Compound & Symmetry & System & Theory & Remark & Surface energy σ [J/m²] \\
\hline
(131) orthorhombic NiSi₂Y surface & Cmcm, #63 & spin-unpolarized & r²SCAN & - & 1.4 \\
Ag2Au3Zn3 & Immm & (112) surface & r²SCAN & - & 0.9 \\
SrCaTl & Pnma & (101) surface & r²SCAN & - & 0.6 \\
(121) monoclinic La₃O₁₂Sc₄Y surface & Pm, #6 & - & r²SCAN & - & 1.3 \\
(310) tetragonal AuBa₈Bi₅ surface & I4̄, #82 & - & r2SCAN+rVV10 & may be polar & 0.6 \\
(100) orthorhombic CaO₅Si₂ surface & Pbam, #55 & - & r²SCAN & perhaps lowered by a distortion & 0.9 \\
CuCd2AlS4 & Cm & (31-1) surface & r²SCAN & - & 0.5 \\
(001) monoclinic CdCu₂Se₃SiTe surface & Cm, #8 & - & r²SCAN & may be polar & 0.7 \\
(041) orthorhombic BrI₂La surface & Cmcm, #63 & - & r2SCAN+rVV10 & - & 0.2 \\
(130) orthorhombic BiTi₃ surface & Cmcm, #63 & - & r²SCAN & - & 1.0 \\
(211) cubic La₃MgN surface & Pm3̄m, #221 & - & r²SCAN & - & 0.9 \\
SrPd4Sb2 & P42/mnm & (100) surface & r²SCAN & - & 0.9 \\
Ba4BiSbO & I4mm & (101) surface & r2SCAN+rVV10 & - & 0.6 \\
(101) CaBe2Ge2-type Pd₂Sb₂Sr surface & - & - & r²SCAN & - & 0.7 \\
(101) tetragonal Bi₂GaIn surface & P4̄m2, #115 & - & PBEsol & - & 0.4 \\
(111) orthorhombic Pr₂S₂Se surface & Pnma, #62 & - & r²SCAN & - & 0.7 \\
(102) anti-ThCr2Si2-type BiEr₂O₂ surface & - & - & r²SCAN & - & 0.9 \\
(110) antiperovskite AlCe₃N surface & Pm3̄m, #221 & - & r²SCAN & - & 1.1 \\
(110) orthorhombic AgInS₄Sn surface & Imma, #74 & - & r2SCAN+rVV10 & - & 0.6 \\
(101̄0) hexagonal Mg₂O₈Sn₃ surface & P6₃mc, #186 & - & r2SCAN+U & - & 1.5 \\
(001) monoclinic Ag₂CdSSiTe₃ surface & Cm, #8 & another termination & r2SCAN+rVV10 & may be polar & 0.7 \\
(110) tetragonal CaMg₈ surface & I4/mmm, #139 & - & r²SCAN & - & 0.7 \\
(0001) rhombohedral N₅Zr₈ surface & R3̄m, #166 & - & r²SCAN & - & 2.2 \\
(0001) hexagonal CoK₆S₄ surface & P6₃mc, #186 & - & r²SCAN & may be polar & 0.4 \\